Computed values

- Sc₃Ir₂Co(010) slab [Cmmm, #65], d_slab = 20.1 Å: PET-OMat-S (machine-learned potential) specific surface energy 1.73 J m⁻²
- Sr₃Al₂Hf₃O₁₂ [R3, #146], neutral O vacancy (VO) (site 3 of 4), 40-site supercell: r2SCAN calculated largest energy gap near the Fermi level 2.855 eV, calculated electronic gap between occupied and empty levels 1.786 eV
- BaAuP [P6₃/mmc, #194], Sn substituting for P (SnP), 12.5% Sn doping: r2SCAN+SOC electronic density of states near the Fermi level (within about 0.4 eV) 0.191 states/eV per atom
- Zr2Ti2CrN5 [I4mm], (110) surface, 8.7 Å film: AM05 (remark: not the ground state) electronic density of states near the Fermi level (within about 0.2 eV) 0.339 states/eV per atom, spin polarisation in the vicinity of the Fermi level -9.88 %, maximum atom-resolved spin moment 3.202 Bohr magnetons
- hexagonal GaTe [P6₃/mmc, #194], Fe substituting for Te (FeTe), on 1 of 16 sublattice sites: PET-OMat-S+D3(BJ) (machine-learned potential) ΔE_sub 3.29 eV
- Pd₂Au [I4/mmm, #139], Zr substituting for Au (ZrAu), on 1 of 9 sublattice sites: r2SCAN (remark: doubtful) ΔE_sub -3.68 eV
- ordered Mo₀.₅W₀.₅Se₃ [Amm2, #38]: HSE06 electronic density of states near the Fermi level (within about 0.4 eV) 0.335 states/eV per atom
- TaRh₂(001) slab [I4₁/amd, #141], d_slab = 6.0 Å: EV93 electronic density of states near the Fermi level (within about 0.2 eV) 0.554 states/eV per atom
- Ba₃ZrTa₂O₉ [P4/mmm, #123], neutral O vacancy (VO) (site 3 of 4), 30-site supercell: r2SCAN avg. 1NN radial relaxation around the defect (+ outward, − inward) -0.004 Å, largest displacement of a host atom 0.013 Å
- Bi₂S₃(0001) slab [R3̄c, #167], d_slab = 9.3 Å: PBEsol E_vac − E_VBM 4.77 eV
- SnW₂MoS₈ [Pmm2, #25], I substituting for S (IS) (next to 1 Mo and 2 W), on 1 of 16 sublattice sites: r2SCAN electronic density of states near the Fermi level (within about 0.4 eV) 0.239 states/eV per atom
- PtPd₄InGe [P4/mmm, #123], neutral In on the Pd site (InPd), 28-atom supercell, referenced to the pure elements: r2SCAN+rVV10 E_form 0.18 eV
- Pd3Au7 [C2/m], Pt substituting for Au (site 3 of 4), 7.14% Pt: r2SCAN electronic density of states near the Fermi level (within about 0.4 eV) 0.419 states/eV per atom
- Ir5CoAl4 [P4/mmm], (110) surface, 4.2 Å film: HSE06 (remark: doubtful: it includes the strain energy of another functional's geometry) specific surface energy 2.57 J m⁻²
- Ca₂Sc₂Sb₂P [I4/mmm, #139]: MACE-MPA-0 (machine-learned potential) (remark: without LO-TO splitting) maximum zone-center phonon frequency (no LO-TO splitting) 476 cm^-1
- FeRh4Co [Pmmm], neutral Rh vacancy (next to 4 Co and 8 Rh), 48-atom cell, from the pure elements: SevenNet-l3i5 (machine-learned potential) E_form 0.87 eV
- In₇PAs₄Sb₂ [R3m, #160], neutral As on the In site (AsIn) (site 3 of 7), 42-atom supercell, referenced to the pure elements: HSE06 (remark: doubtful: it includes the strain energy of another functional's geometry) E_form 1.33 eV
- TiAu₄(100) slab [I4/m, #87], d_slab = 12.9 Å: MS-B86bl work function φ 4.93 eV
- VPt₇ [I4/mmm, #139]: LDA (remark: doubtful: it includes the strain energy of another functional's geometry) formation enthalpy -0.26 eV per atom
- ordered Bi₂S₂.₅Se₀.₅(010) slab [C2/m, #12], d_slab = 6.1 Å: HSE06 E_vac − E_CBM 4.40 eV
- Ca₂Nb₂O₇ [C2/m, #12], Bi substituting for Ca (BiCa), on 1 of 6 sublattice sites: HSE06 (remark: doubtful: the result may have an error that comes from the set-up or the analysis) maximum atom-resolved spin moment 0.195 Bohr magnetons
- InGa₅AlAs₇ [R3m, #160], neutral As vacancy (VAs) (site 4 of 7), 42-site supercell: HSE06 calculated electronic gap between occupied and empty levels 0.000 eV
- TiSn₂Pt₂Se₁₀ [P3m1, #156]: HISS calculated electronic gap between occupied and empty levels 0.163 eV
- Ti₇C₂N₅ [C2/m, #12]: MS2 (remark: doubtful: it includes the strain energy of another functional's geometry) formation enthalpy -1.61 eV per atom